Crystal  Symmetry  System  Functional  Result
tetragonal Ga2AlNAs2  I-4m2  +1% (001) biaxial strain  DFT (PBEsol)  lattice parameter a 3.781 Å; length of lattice vector c 15.60 Å; crystallographic density Dx 4.920 g/cc; mean nearest-neighbor separation 2.255 Å; smallest first-neighbour distance of aluminum 2.405 Å; largest Al–ligand distance in the first coordination shell 2.405 Å
Al2PSb  R3m  -  DFT (PBEsol)  elastic stiffness coefficient c33 132.2 GPa; elastic stiffness coefficient c44 29.73 GPa; νH 0.276; empirical-model Hv 5.239 GPa; speed of sound (longitudinal, polycrystalline) 5.670 km/s; polycrystalline shear wave velocity 3.157 km/s